## 4H-silicon carbide, complex of F in an interstitial position and Si-site Mg (Fᵢ–Mg_Si), 4H polytype, charge +1, spin 1, on the quasi-cubic site of Si, about Cs symmetry, nucleus: C with 3 Si at 1.83 to 1.85 Å and 1 Mg at 2.03 Å, 3.59 Å from the atom with the most spin
hybrid DFT (HSE06) results
¹³C Fermi contact term a: 10.2 MHz
b(¹³C) (where A∥ = a + 2b): 10.3 MHz
atomic spin population (Voronoi partitioning): 0.210 electrons
PAW-sphere s spin population of the atom: 0.007 electrons
atomic p spin population ρ_p (PAW sphere): 0.119 electrons

## diamond (carbon), complex of N at a substitutional site and As at a substitutional site (N_C–As_C), charge +1, spin 1/2, about Cs symmetry, nucleus: C with 3 C at 1.48 to 1.49 Å, with the most spin
hybrid DFT (HSE06) results
¹³C Fermi contact term a: 169 MHz
b(¹³C) (where A∥ = a + 2b): 71.9 MHz
atomic spin population (Voronoi partitioning): 0.604 electrons
PAW-sphere s spin population of the atom: 0.036 electrons
atomic p spin population ρ_p (PAW sphere): 0.392 electrons